Crystal; Symmetry; Method; Net moment [μB/atom]
ScRh3B; Pmm2, no. 25; PBEsol; 0.00
Li6BN3; R-3c; PBE; 0.00